1. SmAgAs$_{2}$ in P4/nmm, (001) slab, outermost layer 2 As, subsurface Sm and, on the other side, outermost layer Sm, subsurface As: DFT (r2SCAN) mean specific surface energy 1.43 J/m^2, mean direction-averaged surface stress (tensile positive) -0.1 N/m
2. lead diselenide (PbSe$_{2}$) in Pa$\bar{3}$, (111) slab, outermost layer a half layer of Pb, subsurface Se: r²SCAN+rVV10 mean specific surface energy 0.43 J/m^2, E$_{CBM}$ − E$_{SS}$ (lowest unoccupied surface state) 0.20 eV, mean direction-averaged surface stress (tensile positive) 0.4 N/m